DFT results

With r²SCAN, we obtain for Ag6O(SeO4)2 (Fm-3m, No. 225) an electronic permittivity by r2SCAN of 7.11. Calculations on the (100) surface of Y6Fe2Ga (Immm) with r²SCAN yield a surface energy of 1.1 J/m2. Calculations on AgCuFe2Te4 (I-4, No. 82) with r²SCAN+rVV10 yield a density of 6.02 g/cm³, an energy above competing phases of 76 meV/atom and a cohesive energy of 3.42 eV/atom. With r²SCAN, we obtain for MnIr7 (Fm-3m, No. 225) a density of 20.61 g/cm³ and a cohesive energy of 6.78 eV/atom. With r²SCAN+U, we obtain for CuMgV2O6 (P2/c, No. 13) an energy of formation of -2.3 eV/atom. Calculations on HgSnAs2 (I-42d, No. 122) with r²SCAN+rVV10 yield a bulk modulus of 58 GPa. With HSE06+D3, we obtain for MnRhO2(SeO3) (P2_1/c, No. 14) an energy of formation of -1.2 eV/atom. Calculations on the (0 1 1) surface of Sc2BC2F (Pnma, No. 62) with r²SCAN yield a surface energy of 1.6 J/m2. With PBEsol+DMFT at 600 K with a fixed double counting, paramagnetic, we obtain for NiCoS4 (P2_1/c, No. 14) (double counting: fixed, bands: pbesol, kelvin: 600) a paramagnet's gap by DMFT of 0.0 eV, a mass enhancement by DMFT of 2.20, an electronic heat capacity coefficient γ by DMFT, per formula unit of 25.9 mJ/(mol K²), a paramagnet's largest lasting local moment along one axis by DMFT of 0.70 μB and a largest instantaneous local moment along one axis by DMFT of 1.49 μB. With r²SCANh, we obtain for K2TiSe3 (Cmc2_1, No. 36) a computed band gap of 1.7 eV. With r²SCAN, we obtain for Li4CoFeS4 (Cm, No. 8) a net moment of 0.0 μB/atom. With r²SCAN+U, we obtain for Sr2Fe2O5 (Pbcm) an energy of formation of -2.4 eV/atom. As measured, Sr2Fe2O5 (Ima2) has a formation enthalpy of -509.6 kcal/mol (298 K). Calculations on rutile magnesium fluoride (P4_2/mnm, No. 136) with r²SCAN+rVV10 yield a density of 3.21 g/cm³, an energy above competing phases of -3810 meV/atom and a cohesive energy of 5.07 eV/atom. In the lab, it shows a density of 3.2 g/cm³ (polycrystal, hot-pressed) and a cohesive energy of 5.08 eV per atom. With r²SCAN+rVV10, we obtain for Nd2Pd3Sb4 (P-4m2, No. 115) a density of 8.37 g/cm³, an energy above competing phases of 82 meV/atom and a states at Fermi level of 0.43 per eV per atom. Calculations on Cs5Li3Al6TiF30 (Cm, No. 8) with r²SCAN yield an energy above competing phases of 16 meV/atom. Calculations on SrCrSnAs2 (Cmcm, No. 63) with r²SCAN yield a largest atomic moment of 3.15 μB, a magnetisation of 0.00 T, a size of the spin polarisation at Fermi level of 0.00 % and a lead of parallel spins over the best other order of -201 meV per magnetic atom.